Ba2AuO3 (space group Cmcm); DFT-r2SCAN; average Bader volume per Ba atom: 23.9 Å^3; average Bader volume per Au atom: 19.9 Å^3; average Bader volume per O atom: 14.4 Å^3
Am3O3S (space group R-3); DFT-r2SCAN; average Bader volume per Am atom: 22.1 Å^3; average Bader volume per O atom: 14.0 Å^3; average Bader volume per S atom: 28.0 Å^3
TlLuTe2 (space group R-3m); r2SCAN+rVV10; average Bader volume per Tl atom: 31.7 Å^3; average Bader volume per Lu atom: 16.0 Å^3; average Bader volume per Te atom: 42.1 Å^3
LaRu3Si7 (space group R-3c); DFT-r2SCAN; average Bader volume per La atom: 18.5 Å^3; average Bader volume per Ru atom: 18.2 Å^3; average Bader volume per Si atom: 14.0 Å^3